DFT results

At the transition-state theory on PBE0-D3(BJ) on r2SCAN+rVV10 geometries level, one Xe atom in densified a-SiO2 (remark: not checked against measurements; the glass is a bond-switching model; uncertain by an order of magnitude or more; a real film may be far more permeable) shows a common logarithm of the infinite-dilution permeability in mol m⁻¹ s⁻¹ Pa⁻¹ at T = 25 °C (median of 5 supercells) of -89.8, a common logarithm of the infinite-dilution permeability in mol m⁻¹ s⁻¹ Pa⁻¹ at T = 200 °C (median of 5 supercells) of -62.0, a common logarithm of the infinite-dilution permeability in mol m⁻¹ s⁻¹ Pa⁻¹ at T = 400 °C (median of 5 supercells) of -47.9 and a common logarithm of the infinite-dilution permeability in mol m⁻¹ s⁻¹ Pa⁻¹ at T = 900 °C (median of 5 supercells) of -33.7.
At the transition-state theory on r2SCAN+rVV10 level, one Kr atom in SiO2 glass with six Si atoms per OH group (represented by Si36O75H6) (bottleneck geometry for a single cell: centre to nearest atom of the empty glass 2.28 Å, ring composition 12 Si and 12 O, shortest guest–glass separation Kr···O 2.83 Å) (remark: not checked against measurements; the glass is a bond-switching model; uncertain by an order of magnitude or more; a real film may be far more permeable) shows a log10 permeability coefficient (mol m⁻¹ s⁻¹ Pa⁻¹) for that cell at 200 °C, dilute gas of -21.2 and a log10 permeability coefficient (mol m⁻¹ s⁻¹ Pa⁻¹) for that cell at 400 °C, dilute gas of -19.1.